Simulation summary

| Compound | Space group | System | Theory | ⟨dNN⟩ [Å] | avg. NN distance at the Ti site (12 neighbors) [Å] |
|---|---|---|---|---|---|
| hexagonal ScTi2B6 (scandium titanium boride) | P6/mmm | in the unit cell of ScV2B6 | r²SCAN | 1.944 | 2.347 |